HSE06 run on alpha-quartz GeO2 (P3121), vacancy of Ge, charge -3, spin 1/2, about C1 symmetry, nucleus: Ge with 4 O at 1.73 to 1.74 Å, 4.46 Å from the atom with the most spin (remark: this charge is never the stable one) finished: ⁷³Ge NQCC (eQV_zz/h) = 6.98 MHz, quadrupolar asymmetry parameter η_Q = 0.65, spin density integrated over the atom's Voronoi cell = -0.001 electrons